First-principles data

rhombohedral Mo₄W₃ [R3m] (+1.5% strain applied along the [0001] axis) was studied in EAM (force field), where its E_strained − E_unstrained equals 3.610 meV/atom and its applied uniaxial stress (σ > 0 for tension) equals 4.797 GPa.
rhombohedral GaInO₃ [R3c] (+1.5% strain applied along the [0001] axis) was studied in MACE-MPA-0 (machine-learned potential), where its E_strained − E_unstrained equals 1.496 meV/atom and its applied uniaxial stress (σ > 0 for tension) equals 2.807 GPa.
Within PBEsol, CdMg3S2Se2 [Cmm2] (-0.75% biaxial strain in the (001) plane) is found to have an E_strained − E_unstrained of 0.436 meV/atom and an average in-plane stress (tensile positive) of -0.344 GPa.
Within PET-OMat-S (machine-learned potential), a two-dimensional crystal of WSSe (+2% in-plane biaxial strain) is found to have an E_strained − E_unstrained of 11.25 meV/atom and a mean in-plane stress (σxx + σyy)/2 (negative in compression) of 2.856 N/m.
Ag3Cu3Sn2 [Pm] (+3% biaxial strain in the (001) plane) was studied in revPBE (remark: doubtful), where its E_strained − E_unstrained equals 12.65 meV/atom.
PbSn4Se5 [I4/mmm] (+2.4% biaxial strain in the (001) plane, other dimensions held) was studied in PET-MAD-S 1.6 (machine-learned potential), where its E_strained − E_unstrained equals 12.43 meV/atom and its average in-plane stress (tensile positive) equals 2.735 GPa.
Within PBE, hexagonal BiGaCu₆ [P-6m2] ((0001) plane strained biaxially by +1%) (remark: doubtful) is found to have an E_strained − E_unstrained of 0.500 meV/atom.
CrFeO3 [R32] (+0.75% biaxial strain in the (11-20) plane) was studied in rigid-ion Morse (force field), where its E_strained − E_unstrained equals 1.302 meV/atom and its average in-plane stress (tensile positive) equals 2.862 GPa.
Within r2SCAN, NbP [I41md] (-2% biaxial strain in the (001) plane) is found to have an E_strained − E_unstrained of 15.51 meV/atom and an average in-plane stress (tensile positive) of -7.783 GPa.
Within MACE-MPA-0 (machine-learned potential), orthorhombic WTaN₂ [Imm2] ([100], [001] shear strain component = +6.75%) is found to have an E_strained − E_unstrained of 21.32 meV/atom and a tangential stress of 10.14 GPa.
zeta′-SnAu₅ ((10-10)-plane biaxial strain: +1.6%, cell clamped out of plane) was studied in r2SCAN (remark: doubtful), where its E_strained − E_unstrained equals 7.568 meV/atom.
cubic strontium titanate [Pm-3m] (-1.5% strain applied along the [111] axis) was studied in rigid-ion Morse (force field), where its E_strained − E_unstrained equals 2.612 meV/atom and its applied uniaxial stress (σ > 0 for tension) equals -4.632 GPa.